crystal & space group & case & method & remark & root mean square deviation (RMSD) of atomic positions from the lattice sites [Å] & maximum principal strain across cells, referenced to the volume-matched perfect crystal, with an uncertainty of up to 2 percentage points [%] \\
\hline
NTa & Fm-3m, no. 225 & randomly placed Cl atoms on N sites, N-site fraction 24%, overall site fraction 12.0/100 & DFT (PBEsol) & the perfect host distorts too; part may come from the host's own distortion; the lattice partly rebuilt itself on relaxing; a cell changed shape, which a film might not allow; not fully relaxed & 0.83 & 15.7 \\
Ru & P63/mmc, no. 194 & randomly placed Zr atoms on Ru sites, defect-to-lattice-site ratio 6.2:100 & DFT (PBEsol) & - & 0.07 & 0.4 \\
Si2Ti & Fddd, no. 70 & randomly placed Sb atoms on Si sites, Si-site fraction 4%, overall site fraction 2.9/100 & DFT (PBEsol) & - & 0.06 & 0.2 \\
AlRu & Pm-3m, no. 221 & randomly placed In atoms on Ru sites, Ru-site fraction 24%, overall site fraction 11.8/100 & DFT (PBEsol) & - & 0.19 & 0.7 \\
Al & Fm-3m, no. 225 & randomly placed Mg atoms on Al sites, defect-to-lattice-site ratio 5.8:100 & DFT (PBEsol) & - & 0.03 & 0.1 \\
NiAl & Pm-3m & randomly placed S atoms on Al sites, 6.1 per 100 lattice sites, or 12% of the Al sites & DFT (PBEsol) & many defects may have changed form on relaxing; not fully relaxed & 0.18 & 0.4 \\